crystal	system	functional	remark	pseudocubic lattice parameter, shortest axis [Å]	intermediate pseudocubic lattice parameter [Å]	longest pseudocubic lattice constant [Å]
m-phase HfO₂ (P21/c) containing indium at 6.25% and niobium at 6.25% of all cations	fully relaxed, single Hf₂₈In₂Nb₂O₆₄ SQS	HSE06	not checked against measurements	5.122	5.167	5.304
P21/c-phase HfO₂ doped with yttrium (6.25% of cations), with oxygen vacancies on 1.56% of oxygen sites for charge compensation and on another 3.12% without compensation	fully relaxed, single Hf₃₀Y₂O₆₁ SQS	r2SCAN	not checked against measurements	5.135	5.193	5.300
monoclinic P21/c phase of ZrO₂ with 1.56% of the O atoms removed for charge compensation and 6.25% of the cations replaced by Al, layer by layer, in adjacent cation planes normal to the b axis of the ferroelectric phase	Zr₃₀Al₂O₆₃ supercell, cell shape and volume relaxed to zero stress	PBEsol	not checked against measurements	5.113	5.176	5.303
vacancy-compensated Al-doped HfO₂ in the antipolar Pbca structure, 6.25% Al on cation sites, 1.56% V_O on O sites	in-plane lattice fixed to the polar phase's (001) plane at -3% biaxial strain, most stable orientation of this phase, one Hf₃₀Al₂O₆₃ special quasirandom structure	PBEsol	not checked against measurements	4.848	5.062	5.232
polar orthorhombic (Pca21) ZrO2 with Gd on 6.25% of the cation sites and compensating vacancies on 1.56% of the O sites	clamped to the polar phase's (001) plane at 0% biaxial strain, in its own lowest orientation, one quasi-random Zr30Gd2O63 cell	PBEsol	not checked against measurements	5.077	5.112	5.262
monoclinic (P21/c) Hf0.5Zr0.5O2 with Yb on 6.25% of the cation sites and compensating vacancies on 1.56% of the O sites	stress-free, one quasi-random Hf15Zr15Yb2O63 cell	LDA	not checked against measurements	5.088	5.161	5.244
ZrO₂ in the tetragonal P42/nmc phase with 12.5% aluminum and 6.25% tungsten substitution on the cation sublattice	fully relaxed, single Zr₂₆Al₄W₂O₆₄ SQS	r2SCAN	not checked against measurements; the tetragonal cell is distorted, and is tetragonal only on average	5.047	5.065	5.249
Ca-doped, O-deficient tetragonal Hf₀.₂₅Zr₀.₇₅O₂ (P42/nmc) with Ca on 3.12% of cation sites and compensating vacancies on 1.56% of O sites	fully relaxed, single Zr₂₄Hf₇CaO₆₃ SQS	r2SCAN	not checked against measurements	5.095	5.096	5.209
Co-doped orthorhombic Pbcn Hf₀.₅Zr₀.₅O₂ with 3.12% of cation sites doped and charge-compensating O vacancies on 1.56% of O sites	fully relaxed, single Zr₁₆Hf₁₅CoO₆₃ SQS	PBEsol	not checked against measurements	4.947	5.198	5.676
P21/c-phase ZrO₂ doped with lanthanum (6.25% of cations), with oxygen vacancies on 1.56% of oxygen sites for charge compensation and on another 1.56% without compensation	fully relaxed, single Zr₃₀La₂O₆₂ SQS	LDA	not checked against measurements	5.095	5.210	5.246
non-polar orthorhombic (Pbcn) HfO2 with Sc on 6.25% of the cation sites, compensating vacancies on 1.56% of the O sites and uncompensated vacancies on 1.56% of the O sites	fully relaxed, single Hf₃₀Sc₂O₆₂ SQS	r2SCAN	not checked against measurements	4.908	5.219	5.722
Sn-doped antipolar orthorhombic Pbca ZrO₂ with 25% of the cation sites occupied by Sn	fully relaxed, single Zr₂₄Sn₈O₆₄ SQS	LDA	not checked against measurements	4.985	5.032	5.198
antipolar orthorhombic (Pbca) Hf0.5Zr0.5O2 with Al on 6.25% of the cation sites and Ta on 6.25% of the cation sites	stress-free, one quasi-random Hf14Zr14Al2Ta2O64 cell	r2SCAN	not checked against measurements	4.991	5.055	5.217
Hf₀.₅Zr₀.₅O₂ + 12.5 at.% Y + 12.5 at.% Ta (cation basis), orthorhombic Pbca, antipolar	fully relaxed, single Hf₁₂Zr₁₂Y₄Ta₄O₆₄ SQS	PBEsol	not checked against measurements	5.024	5.079	5.239
tetragonal-phase HfO₂ (P42/nmc) with substitutional nitrogen on 3.12% of the anion sublattice and 1.56% of oxygen sites left empty as compensating vacancies	in its most stable orientation for a coherent match to the (111) plane of the polar polymorph under -2% biaxial strain, Hf₃₂O₆₁N₂ supercell	r2SCAN	not checked against measurements; the tetragonal cell is distorted, and is tetragonal only on average	5.074	5.090	5.214
monoclinic (P21/c) ZrO2 with Y on 6.25% of the cation sites, Sc on 6.25% of the cation sites and compensating vacancies on 3.12% of the O sites	stress-free, one quasi-random Zr28Y2Sc2O62 cell	r2SCAN	not checked against measurements	5.187	5.218	5.338